Computed values

With the Bethe-Salpeter equation (on r2SCAN's bands, from G0W0's gap), we obtain for Li2SiB2O6 (space group Fdd2) (gap: G0W0) a calculated optical gap (first bright exciton, based on the G₀W₀ band gap) of 9.14 eV.
Calculations on LaCrF6 (space group R-3, #148) with r2SCAN+U yield a D_calc of 5.37 g/cc and a decomposition energy ΔE_d (compound minus competing phases) of 43 meV atom⁻¹.
Calculations on K2Pb2O3 (space group I213, #199) with r2SCAN, of the electrons alone, at long wavelengths yield a refractive index anisotropy (Δn) of 0.000 and an optical refractive index of 2.201.
Calculations on BaSrO2 (space group Pmmn) with a calculation of effective masses (r2SCAN on HSE06's structure, without spin-orbit coupling) (remark: or more) yield a maximum eigenvalue of the hole effective-mass tensor of 50 m0.
Calculations on calcium selenate (space group I41/a, #88) with HSE06+D3 yield a calculated electronic band gap of 6.04 eV.
With r2SCAN+rVV10, we obtain for ZnSiSb2 (space group I-42d) a total magnetic moment per atom of 0.00 μB per atom.
With r2SCAN, we obtain for Tb2Mg3Si3O12 (space group Iba2, #45) (remark: 4f levels left out) a calculated electronic band gap of 4.70 eV.
Calculations on CsAuP (space group Cmce) with r2SCAN, of the electrons alone, at long wavelengths yield a refractive index anisotropy (Δn) of 0.661 and an optical refractive index of 2.585.